Relaxed structures from a DFT study of a Ge vacancy near the interface of SiO2 on Si0.75Ge0.25(001) strained to Si

They can include metastable forms and reference structures, such as a clean host or a free molecule. Learned potentials proposed many of the starting structures, and made any amorphous part.

A periodic cell (Ge19H6O69Si113, charge +2), relaxed in HSE06:
207
Lattice="10.8886 0 0 0 10.8886 0 0.5327 0.1803 30.2467" pbc="T T T"
O 2.813 8.203 0.178
O 8.32 2.716 0.283
Si 4.41 4.131 0.632
Si 1.659 7.104 0.603
Si 3.933 9.327 0.633
Si 1.271 1.289 0.712
Si 9.147 9.112 0.746
Si 7.244 1.57 0.774
Si 7.454 7.383 0.775
Si 9.435 3.785 0.856
Si 2.818 5.425 1.851
Si 5.577 8.207 1.947
Si 2.806 0.036 1.974
Si 8.308 5.528 1.986
Si 0.089 8.203 1.971
Si 5.669 2.771 2.057
Si 8.288 10.85 2.1
Si 0.043 2.61 2.19
Si 4.198 1.407 3.32
Si 1.5 4.078 3.314
Si 4.196 6.781 3.261
Si 1.459 9.55 3.345
Si 6.983 4.149 3.402
Si 9.689 6.811 3.378
Si 6.846 9.552 3.406
Si 9.603 1.279 3.522
Si 2.866 2.767 4.708
Ge 5.512 5.442 4.747
Si 2.859 8.172 4.653
Si 8.284 8.188 4.71
Si 8.297 2.754 4.78
Ge 0.129 5.41 4.754
Ge 0.111 10.814 4.843
Ge 5.493 10.912 4.78
Ge 1.505 1.401 6.139
Ge 1.519 6.833 6.123
Ge 6.924 6.837 6.136
Si 4.141 9.501 6.131
Ge 6.914 1.406 6.171
Si 4.168 4.077 6.167
Si 9.649 4.059 6.17
Si 9.591 9.475 6.192
Si 10.995 2.722 7.549
Si 2.839 5.449 7.547
Si 8.278 5.42 7.507
Si 10.985 8.146 7.529
Si 5.525 8.194 7.519
Si 2.83 10.873 7.518
Si 8.274 10.881 7.547
Si 5.528 2.745 7.552
Si 4.166 1.359 8.87
Si 9.619 1.372 8.906
Si 1.482 4.063 8.892
Si 6.93 4.074 8.888
Si 4.175 6.844 8.899
Si 9.613 6.789 8.863
Si 1.451 9.528 8.866
Si 6.899 9.522 8.889
Si 8.276 8.155 10.221
Si 2.861 2.724 10.252
Si 8.268 2.728 10.283
Ge 5.541 5.44 10.262
Ge 10.931 5.377 10.26
Si 2.829 8.233 10.265
Ge 5.516 10.882 10.284
Ge 10.969 10.857 10.292
Ge 1.42 6.849 11.59
Si 9.56 9.484 11.644
Ge 1.514 1.365 11.672
Ge 6.888 1.386 11.709
Si 4.215 4.044 11.653
Si 9.581 4.048 11.716
Ge 6.938 6.818 11.681
Si 4.118 9.579 11.718
Si 2.801 5.406 12.919
Si 10.979 2.686 13.027
Si 10.903 8.133 13.018
Si 5.566 8.227 13.037
Si 8.202 10.793 13.035
Si 5.534 2.762 13.138
Si 8.236 5.403 13.12
Si 2.869 0.079 13.182
Si 3.993 6.958 14.128
Si 9.612 1.252 14.286
Si 1.484 4.092 14.299
Si 1.4 9.485 14.302
Si 9.519 6.849 14.439
Si 6.83 9.533 14.51
Si 4.197 1.512 14.613
Si 6.907 4.074 14.558
Si 8.357 2.587 15.73
Ge 10.918 5.347 15.674
Si 2.858 8.213 15.699
Si 10.913 10.755 15.662
Si 3.082 3.27 15.83
Si 8.102 8.077 15.87
Ge 5.55 10.975 15.985
O 4.057 4.602 16.091
O 1.082 0.878 16.41
Si 5.66 4.893 16.458
Si 1.414 6.808 16.825
Si 10.062 3.59 16.981
Si 9.379 9.629 17.075
Si 3.973 9.616 17.167
Si 7.346 1.107 17.266
O 2.382 2.875 17.278
Si 0.929 2.118 17.446
Ge 6.746 6.891 17.532
O 5.883 3.812 17.647
O 8.386 10.798 17.622
H 2.958 10.457 17.853
H 9.662 4.073 18.308
O 1.057 7.173 18.334
O 10.028 8.925 18.393
O 7.088 1.851 18.695
Si 5.312 8.459 18.654
O 0.53 1.453 18.853
Si 6.568 3.347 19.036
O 9.585 6.436 19.233
Si 10.633 7.666 19.202
O 7.755 4.388 19.413
O 5.988 9.748 19.415
Si 8.029 5.994 19.487
O 4.652 7.508 19.802
O 5.495 3.315 20.211
Si 10.956 1.301 20.402
O 9.353 1.142 20.648
O 11.168 8.16 20.621
O 4.737 0.854 20.77
Si 5.661 10.428 20.87
O 0.743 10.809 20.941
O 7.721 6.457 21.004
O 0.537 2.657 21.098
O 3.13 2.886 21.204
Si 4.65 2.401 21.253
Si 4.51 7.735 21.417
O 7.064 10.861 21.505
Si 10.99 9.463 21.586
O 1.593 4.993 21.681
O 4.857 9.294 21.711
O 9.392 9.674 21.744
Si 8.622 0.209 21.775
O 3.002 7.317 21.786
Si 1.742 3.373 21.888
O 5.515 6.802 22.248
Si 6.999 6.208 22.449
Si 2.315 6.105 22.611
O 5.295 2.586 22.718
O 6.964 4.63 22.808
O 0.796 9.185 22.996
O 8.784 0.869 23.227
O 1.578 2.876 23.401
O 3.477 5.283 23.366
O 7.705 7.014 23.648
Si 6.207 3.497 23.699
O 1.32 6.722 23.707
H 2.015 3.316 24.136
Si 0.659 8.112 24.199
O 7.214 2.527 24.49
O 10.011 7.816 24.493
Si 8.111 1.193 24.657
O 5.31 4.245 24.817
Si 3.949 5.099 24.892
Si 8.597 7.264 24.977
O 7.205 10.813 25.138
O 1.364 8.693 25.503
O 2.751 4.236 25.567
O 4.153 6.539 25.569
O 9.321 1.496 25.678
O 8.755 5.854 25.764
O 7.97 8.4 25.948
O 5.453 8.844 25.957
H 2.867 10.628 26.137
Si 6.889 9.587 26.16
O 0.76 2.71 26.391
Si 4.572 7.666 26.656
Si 2.164 9.46 26.677
Si 10.149 2.25 26.835
Si 2.028 3.585 26.86
O 9.357 3.622 27.206
Si 8.976 5.2 27.229
O 3.25 8.38 27.256
O 3.113 2.642 27.586
O 5.281 4.189 27.655
O 6.911 10.228 27.652
O 1.617 4.79 27.84
O 5.416 6.868 27.796
O 1.112 9.959 27.805
O 10.323 1.169 28.039
O 5.368 1.484 27.995
O 10.177 6.034 27.954
O 7.604 5.371 28.058
Si 4.563 2.856 28.254
Si 6.027 5.47 28.338
Si 6.144 0.265 28.729
Si 0.575 5.542 28.806
Si 11.014 10.784 28.78
O 9.92 9.764 29.423
O 1.379 6.742 29.531
H 7.71 7.314 29.591
O 5.101 10.225 29.556
O 7.211 0.951 29.724
O 4.407 3.158 29.841
O 10.914 4.483 29.889
O 5.781 5.379 29.948
H 2.378 2.432 30.02
O 0.928 0.406 30.084

A periodic cell (Ge39H12O138Si226, charge +1, net moment 1 μB), relaxed in HSE06:
415
Lattice="10.8886 10.8886 0 -10.8886 10.8886 0 0.5327 0.1803 30.2467" pbc="T T T"
O -8.066 8.196 0.176
O 2.822 8.196 0.176
O -2.56 2.711 0.28
O -2.555 13.595 0.278
Si 1.668 7.099 0.613
Si -6.948 9.319 0.645
Si 3.945 9.317 0.641
Si -6.464 15.011 0.645
Si 4.413 15.015 0.638
Si 1.668 17.988 0.609
Si -9.602 12.164 0.718
Si 1.286 12.164 0.719
Si -3.425 7.374 0.785
Si -1.73 9.106 0.755
Si -3.63 12.449 0.779
Si 7.251 12.455 0.778
Si -3.424 18.264 0.784
Si -1.734 20 0.758
Si -1.444 3.778 0.86
Si -1.441 14.666 0.855
Si 2.831 5.418 1.859
Si 2.83 16.313 1.86
Si -2.569 5.519 1.995
Si -5.301 8.202 1.955
Si 0.099 8.2 1.982
Si 5.589 8.201 1.955
Si -8.07 10.916 1.986
Si 2.824 10.919 1.982
Si -2.565 16.407 1.989
Si 0.099 19.09 1.975
Si -2.584 10.845 2.107
Si 8.297 10.849 2.106
Si -5.203 13.649 2.063
Si 5.675 13.653 2.058
Si 0.057 2.603 2.188
Si 0.063 13.499 2.187
Si 1.514 4.065 3.318
Si -6.682 6.781 3.269
Si 4.21 6.779 3.268
Si -6.679 12.289 3.326
Si 4.209 12.293 3.328
Si 1.516 14.962 3.32
Si -3.9 4.143 3.407
Si -1.188 6.806 3.387
Si -9.418 9.543 3.354
Si -4.027 9.549 3.412
Si 1.474 9.548 3.354
Si 6.86 9.549 3.413
Si -3.889 15.032 3.405
Si -1.185 17.695 3.381
Si -1.266 12.172 3.523
Si 9.615 12.168 3.525
Si -8.019 8.166 4.668
Si -2.593 8.184 4.721
Si 2.873 8.169 4.665
Si -8.012 13.642 4.718
Si 2.877 13.651 4.72
Ge -5.351 16.335 4.746
Si -2.588 19.072 4.716
Si -2.584 2.75 4.786
Ge 0.147 5.404 4.756
Ge 0.129 10.823 4.845
Ge -5.379 10.91 4.785
Ge 5.511 10.913 4.785
Si -2.575 13.642 4.786
Ge 0.148 16.299 4.757
Ge 5.526 16.334 4.751
Ge 0.122 21.703 4.842
Ge -3.955 6.835 6.149
Ge 1.535 6.825 6.13
Si -6.733 9.5 6.136
Si 4.161 9.502 6.136
Ge -3.941 17.723 6.148
Ge 1.533 17.714 6.14
Si -1.226 4.054 6.171
Si -1.279 9.481 6.19
Ge -9.372 12.273 6.152
Ge -3.961 12.294 6.175
Ge 1.52 12.288 6.156
Ge 6.926 12.291 6.185
Si -1.22 14.95 6.174
Si -6.694 14.964 6.152
Si 4.183 14.97 6.169
Si -1.276 20.359 6.195
Si -2.593 5.416 7.511
Si 2.871 5.438 7.538
Si -5.357 8.192 7.532
Si 0.111 8.151 7.524
Si 5.546 8.195 7.524
Si -8.045 10.861 7.532
Si -2.599 10.883 7.549
Si 2.852 10.875 7.527
Si -5.342 13.644 7.547
Si -2.577 16.313 7.521
Si 0.112 19.035 7.541
Si 0.118 2.716 7.552
Si 8.293 10.873 7.551
Si 0.125 13.622 7.562
Si 5.54 13.642 7.555
Si 2.857 16.332 7.563
Si 1.513 4.055 8.876
Si -1.258 6.792 8.857
Si 4.206 6.829 8.894
Si -3.98 9.53 8.889
Si 1.476 9.52 8.865
Si 6.922 9.519 8.9
Si -6.706 12.262 8.858
Si -1.258 12.269 8.908
Si 4.184 12.262 8.88
Si 9.633 12.251 8.914
Si -3.933 14.964 8.889
Si 1.499 14.956 8.919
Si 6.943 14.964 8.896
Si -1.24 17.672 8.89
Si 4.183 17.733 8.921
Si 1.477 20.394 8.89
Ge 0.09 5.39 10.228
Si -2.604 8.154 10.212
Si 2.85 8.209 10.245
Si -2.592 19.037 10.234
Ge -5.371 10.906 10.267
Ge 0.104 10.864 10.274
Ge 5.536 10.898 10.278
Si -8.012 13.612 10.255
Si -2.592 13.635 10.296
Si 2.878 13.618 10.278
Si 8.279 13.61 10.288
Ge -5.311 16.325 10.272
Ge 0.095 16.293 10.31
Ge 5.559 16.328 10.277
Si 2.832 19.098 10.308
Ge 0.103 21.739 10.295
Ge 1.48 6.808 11.594
Si -1.305 9.486 11.618
Si -1.256 4.056 11.666
Ge -3.949 6.849 11.683
Si 4.163 9.544 11.677
Si 9.599 9.464 11.654
Si -6.743 9.599 11.704
Ge -9.351 12.248 11.674
Ge 1.518 12.249 11.676
Ge -3.995 12.294 11.69
Ge 6.895 12.28 11.733
Si -6.662 14.936 11.655
Si -1.27 14.948 11.74
Si 4.216 14.953 11.686
Ge -3.909 17.693 11.701
Ge 1.496 17.686 11.711
Si 0.113 2.698 13.005
Si -2.607 5.402 13.04
Si 2.869 5.434 12.953
Si 0.044 8.11 12.963
Si 5.563 8.204 13.004
Si -5.355 8.26 13.008
Si -2.666 10.816 12.987
Si 8.235 10.79 13.023
Si 2.871 10.894 13.118
Si 0.14 13.598 13.053
Si -5.344 13.658 13.139
Si 2.915 16.311 13.072
Si 0.035 19.012 13.054
Si -8.029 10.947 13.185
Si 5.521 13.661 13.161
Si -2.6 16.308 13.163
Si -1.267 12.147 14.249
Si 1.52 4.086 14.284
Si 4.228 6.8 14.276
Si 1.429 9.416 14.28
Si 9.627 12.164 14.269
Si -1.335 6.838 14.383
Si -4.042 9.567 14.439
Si 1.555 14.932 14.4
Si 4.257 17.779 14.368
Si 1.424 20.35 14.35
Si 6.873 9.478 14.451
Si 6.959 15.011 14.493
Si -1.272 17.688 14.524
Si 4.164 12.301 14.558
Si -6.685 12.385 14.6
Si -3.965 14.965 14.554
Ge 0.055 5.349 15.65
Si 2.912 8.156 15.643
Si 0.034 10.724 15.575
Si 10.904 10.766 15.645
Si -2.505 13.484 15.705
Si 8.355 13.517 15.682
Si 2.813 19.054 15.712
Si 3.08 3.237 15.838
Ge -5.128 5.737 15.831
Si -2.664 8.202 15.771
Ge 0.209 16.298 15.795
Si 8.14 8.083 15.875
Ge 5.562 10.896 15.887
Si 3.008 13.851 15.947
Ge -5.308 10.97 15.969
O 4.047 4.555 16.133
O 1.069 11.744 16.321
O -9.811 11.767 16.412
Si -5.236 15.81 16.419
Si 1.437 6.816 16.796
Si -0.803 14.5 16.942
Si -0.833 3.601 16.958
Si -1.444 9.681 17.037
Si -6.92 9.612 17.113
Si 3.975 9.59 17.121
Si 9.347 9.698 17.087
Si 7.274 12.034 17.135
Si 4.197 15.486 17.076
Si 1.812 17.463 17.111
Si -3.511 12.008 17.233
O 2.373 2.862 17.291
Si 0.912 2.122 17.431
Si 0.801 12.885 17.444
O 2.309 13.495 17.442
Ge 6.747 6.916 17.521
Ge -3.947 7.15 17.495
O -2.466 10.815 17.614
O 8.341 10.889 17.623
O -4.97 14.751 17.635
O 3.019 16.488 17.638
H -7.859 10.507 17.842
H 2.976 10.475 17.774
H -1.234 4.063 18.294
O 1.065 7.156 18.316
H -1.244 14.896 18.289
O 5.019 14.87 18.335
O -0.873 8.888 18.353
O 6.783 12.896 18.423
O 1.097 18.118 18.413
O -0.883 19.887 18.409
Si 5.297 8.471 18.645
Si -5.52 8.56 18.609
O -3.771 12.763 18.667
O 0.294 12.122 18.772
O 0.504 1.474 18.85
Si -4.29 14.26 19.006
O -3.338 4.454 19.137
Si 6.312 14.288 19.097
O -1.293 6.381 19.223
Si -0.266 7.63 19.158
O -1.301 17.373 19.195
Si -0.239 18.603 19.166
Si -2.886 6.003 19.39
O -4.88 9.843 19.424
O 5.929 9.767 19.448
O -3.116 15.3 19.428
Si -2.842 16.91 19.46
O -6.096 7.549 19.77
O 4.638 7.511 19.801
O -5.369 14.206 20.189
Si 0.049 1.321 20.391
Si 0.044 12.143 20.365
O 0.24 8.13 20.595
O 9.331 12.066 20.647
O 5.843 13.995 20.593
O 0.205 19.085 20.638
O -6.174 11.767 20.811
O -1.533 12.084 20.762
Si 5.646 10.388 20.928
Si -5.227 10.467 20.884
O 0.718 10.778 20.945
O 0.692 13.507 20.893
O -3.167 6.314 20.963
O -10.17 10.838 20.95
O 4.669 11.67 20.964
O -3.128 17.359 21.002
O 0.535 2.666 21.105
O 3.141 2.941 21.19
Si -6.229 13.327 21.237
O 3.267 13.846 21.24
Si -6.315 7.744 21.369
Si 4.529 7.682 21.416
Si 4.723 13.216 21.449
O 7.056 10.874 21.508
Si 0.063 9.428 21.556
O -3.843 10.915 21.563
O 1.63 15.873 21.623
Si 0.076 20.382 21.595
O 1.566 4.998 21.711
O -6.009 9.304 21.711
O -1.534 9.66 21.723
O 3.063 18.187 21.712
O 3.014 7.299 21.807
O 4.926 9.212 21.784
O 9.383 9.744 21.835
Si -2.275 11.098 21.823
Si 8.602 11.157 21.791
Si 1.8 14.253 21.792
Si 1.744 3.378 21.884
O 5.517 6.699 22.217
O -5.329 6.816 22.238
Si -3.873 6.152 22.422
Si -3.856 17.077 22.427
Si 2.353 16.994 22.541
Si 2.311 6.1 22.63
O -5.594 13.523 22.709
O -3.845 15.503 22.819
O -3.971 4.597 22.871
O 0.757 9.154 22.971
O 5.227 13.39 22.976
O 0.801 20.098 22.998
O 8.718 11.877 23.223
O -2.082 11.685 23.303
O 1.527 13.738 23.291
O 3.493 16.181 23.348
O 1.606 2.857 23.397
O 3.465 5.263 23.381
O -3.108 6.967 23.59
O 1.347 17.622 23.627
O -3.197 17.908 23.644
O 1.328 6.723 23.739
Si -4.654 14.395 23.69
Si 6.184 14.389 23.822
H 1.944 14.164 24.045
H 2.059 3.291 24.124
Si 0.664 8.119 24.203
Si 0.676 18.987 24.162
O -3.678 13.394 24.488
O -0.856 18.663 24.467
O -0.859 7.825 24.561
O 7.222 13.473 24.647
Si -2.794 12.059 24.695
Si 8.108 12.121 24.692
O -5.54 15.161 24.809
Si 3.97 5.097 24.894
O 5.295 15.199 24.903
Si 3.908 16.011 24.889
Si -2.289 7.242 24.957
Si -2.284 18.152 24.958
O 7.217 10.829 25.145
O -3.724 10.808 25.172
O 1.4 8.746 25.472
O 2.705 15.127 25.53
O 1.374 19.533 25.491
O 2.791 4.222 25.588
O 4.162 6.544 25.564
O 4.069 17.451 25.581
O -1.603 12.369 25.738
O 9.356 12.367 25.688
O -2.134 5.837 25.757
O -2.138 16.748 25.765
O -2.967 8.366 25.91
O 8 8.417 25.927
O -5.472 8.84 25.977
O 5.477 8.839 25.96
H -8.046 10.606 26.115
Si -4.027 9.563 26.171
Si 6.909 9.593 26.158
H 2.898 10.656 26.173
O 0.777 2.71 26.404
O 0.752 13.581 26.386
Si -6.353 7.661 26.674
Si 4.584 7.666 26.653
Si -8.746 9.442 26.666
Si 2.183 9.479 26.677
Si -0.722 2.249 26.846
Si 2.019 14.472 26.839
Si 2.051 3.579 26.873
Si -0.744 13.135 26.861
O -1.525 3.618 27.204
Si -1.905 5.197 27.226
O 3.261 8.386 27.246
O -1.521 14.52 27.214
Si -1.906 16.099 27.23
O -7.661 8.387 27.291
O -7.76 13.517 27.6
O 3.122 13.543 27.557
O -3.977 10.19 27.669
O 6.923 10.23 27.652
O -5.593 15.065 27.657
O 5.306 15.058 27.664
O 1.636 4.787 27.847
O -5.49 6.846 27.787
O 5.418 6.859 27.793
O 1.117 9.963 27.799
O 1.61 15.673 27.824
O 1.077 20.842 27.773
O -0.695 6.029 27.938
O -0.704 16.935 27.949
O -5.501 12.36 27.994
O 5.352 12.358 28.004
O -3.276 5.381 28.053
O -0.548 12.064 28.07
O 10.333 12.069 28.06
O -3.278 16.262 28.058
Si -6.307 13.732 28.263
Si 4.561 13.741 28.256
Si 6.034 16.349 28.34
Si -4.855 16.352 28.343
Si -4.733 11.137 28.74
Si 6.149 11.147 28.735
Si 0.584 5.539 28.809
Si 0.137 10.776 28.795
Si 11.016 10.781 28.785
Si 0.58 16.43 28.804
O -0.958 9.75 29.423
O 9.921 9.768 29.43
O 1.388 6.738 29.533
O 1.397 17.619 29.527
H -3.171 7.309 29.599
O -5.787 10.223 29.563
O 5.114 10.207 29.555
H -3.171 18.202 29.598
O -3.661 11.83 29.722
O 7.214 11.847 29.718
O -6.462 14.037 29.845
O 4.39 14.055 29.836
O 0.022 4.479 29.879
O 0.023 15.365 29.872
O -5.102 16.26 29.948
O 5.79 16.26 29.947
H 2.396 2.416 30.024
H 2.379 13.284 29.996
O -9.925 11.275 30.071
O 0.943 11.266 30.102
